Simulation summary

With DFT (r2SCAN), we obtain for the neutral point defect v_Te (site 3 of 5) in Mg3Cd3STe5 [P3m1] (48-atom host supercell) a mean outward shift of the defect site's first shell of neighbours of -0.310 Å and a largest shift of a host atom of 1.019 Å.
With PET-OMat-S (machine-learned potential), we obtain for a neutral vanadium antisite on the platinum site (site 1 of 4) in VFe2Pt9 [P4/mmm] (48-atom supercell, referenced to the pure elements) a formation energy of -0.62 eV.
With DFT-PBEsol, we obtain for Ge substituting for Ga in YCu3Ga2 [P63/mmc] (1 in 12) a density of states within about 0.4 eV of the Fermi level of 0.426 states/eV per atom.
Calculations on the point defect Cr_Fe in cubic SrFeO3 (sublattice concentration 1/7) with DFT (r2SCAN) yield a substitution energy of -1.46 eV.
Calculations on a (100) slab of V5Pd7 [C2/m] (12.2-Å-thick slab) with MEAM (force field) yield a surface energy of 2.26 J/m².
Calculations on a (001) slab of Sr2TcO4 [I4/mmm] (12.8-Å-thick slab) with DFT (r2SCAN) yield a work function of 1.94 eV.
With DFT (r2SCAN), we obtain for Ga7P6As [Cm] a lattice constant a of 12.85 Å, a lattice constant b of 3.878 Å and a lattice constant c of 11.62 Å.
With DFT (r2SCAN), we obtain for a (10-10) slab of Mg6PtAg2 [P-3m1] (8.1-Å-thick slab) (remark: doubtful: the cells may differ in a second way, such as a distortion that only some of them made, so their differences needn't come from the stated change) a work function of 3.77 eV.
With MS-B86bl, we obtain for the neutral point defect Pt_Si (site 2 of 3) in Ca2RuPt3Si4 [P-4m2] (30-atom host supercell) a density of states within about 0.4 eV of the Fermi level of 0.389 states/eV per atom.
With HISS, we obtain for Mg2WPd9 [P4/mmm] a volume of 15.1 Å³ per atom.
Calculations on the neutral point defect Ga_In in In2Ga3N5 [Imm2] (30-atom supercell, referenced to the pure elements) with DFT (LDA) (remark: doubtful: it includes the strain energy of another functional's geometry) yield a formation energy of -0.96 eV.
With OFR2, we obtain for the neutral point defect Ag_i in Sc3Ag4Ge2 [P31m] (27-atom host supercell) a density of states within about 0.4 eV of the Fermi level of 0.405 states/eV per atom.
With DFT-PBEsol, we obtain for a (10-11) slab of La6Al7 [R-3m] (5.0-Å-thick slab) a surface energy of 1.07 J/m².
With DFT (r2SCAN), we obtain for the point defect Pd_Ta (site 1 of 2) in 4Hb-TaS2 [P63/mmc] (sublattice concentration 1/12) (remark: doubtful: it includes the strain energy of another functional's geometry) a substitution energy of 3.11 eV.
With DFT (r2SCAN), we obtain for the point defect Se_Bi in hexagonal K3Bi [P63/mmc] (sublattice concentration 1/6) a calculated widest gap near the Fermi level of 0.255 eV and a calculated gap between filled and empty levels of 0.000 eV.
Calculations on Cr4FeAl6 [Immm] with PBEsol+DMFT (remark: not the ground state) yield a calculated band gap of 0.00 eV.
With hybrid DFT (HSE06), we obtain for LaLu2NbO7 [Cmcm] a volume of 13.3 Å³ per atom.
Calculations on the point defect Pt_Pd (next to 1 Bi, 7 Pd and 3 Se) in Pd4BiSe [C2/m] (sublattice concentration 1/16) with MACE-MPA-0 (machine-learned potential) yield a substitution energy of 0.36 eV.
With r2SCAN+rVV10, we obtain for the point defect Pb_Ga (site 1 of 8) in Ga8TeSe4S3 [P3m1] (sublattice concentration 1/24) a substitution energy of 1.64 eV.
Calculations on the point defect Pb_Ni in NiSi2 [Fm-3m] (sublattice concentration 1/16) with DFT (LDA) yield a density of states within about 0.4 eV of the Fermi level of 0.375 states/eV per atom.
Calculations on the (101) surface of PtAu4 [I4/m] (10.3 Å film) with hybrid DFT (HSE06) yield a work function of 5.17 eV.
With hybrid DFT (HSE06), we obtain for a (110) slab of ZrRhCuIn [F-43m] (9.1-Å-thick slab) a calculated band gap of 0.00 eV.
With r2SCAN+rVV10, we obtain for the point defect Pb_Bi in SrBi2O4 [R-3m] (sublattice concentration 1/8) a substitution energy of 1.17 eV.
With DFT (r2SCAN), we obtain for a (100) slab of In2GaTe2Se [I4mm] (4.2-Å-thick slab) a mean distance to the nearest neighbour of 2.669 Å, a distance between the film's outermost nuclei of 4.407 Å and a shortest distance between two atoms of 2.404 Å.
Calculations on Zr2CuAuIn2 [P-4m2] with DFT-PBEsol yield a volume of 20.7 Å³ per atom.
Calculations on the point defect P_N in Sr2RhPtN [P4/mmm] (sublattice concentration 1/6) with DFT (r2SCAN) yield a substitution energy of 1.18 eV.
Calculations on Hf5ZrRuS [P1] with PET-OMat-S (machine-learned potential) yield a shear modulus (Hill average) of 47.68 GPa, a Young's modulus (Hill average) of 126.5 GPa, a highest zone-centre vibration of the computed cell of 449.7 cm⁻¹, an energy of mixing from Zr6RuS and Hf6RuS in the P-1 structure of 8.064 meV/atom, a Poisson's ratio (Hill average) of 0.326 and a longitudinal speed of sound in a polycrystal of 4.045 km/s.
With PET-OMat-S (machine-learned potential), we obtain for the neutral point defect v_Co (site 2 of 5) in IrCo5 [Cm] (36-atom supercell, Co-rich conditions) a formation energy of 1.86 eV.
Calculations on the neutral point defect Sn_Ge (next to 3 Si and 1 Sn) in Sn2Si4C3Ge3 [P1] (24-atom supercell, referenced to the pure elements) with DFT (r2SCAN) yield a formation energy of 1.07 eV.
With hybrid DFT (HSE06), we obtain for the neutral point defect v_Zr (16-fold site) in Zr4ZnO2 [P21/m] (28-atom host supercell) a density of states within about 0.4 eV of the Fermi level of 0.360 states/eV per atom.
Calculations on BaCa3Pd2O6 [C2] with DFT (r2SCAN) yield a hole mass (harmonic mean over directions) of 1.746 m_e.
With DFT (r2SCAN), we obtain for the neutral point defect Ir_Al (9-fold site) in LaIr2Al3 [Cmcm] (24-atom host supercell) a mean outward shift of the defect site's first shell of neighbours of -0.017 Å and a largest shift of a host atom of 0.322 Å.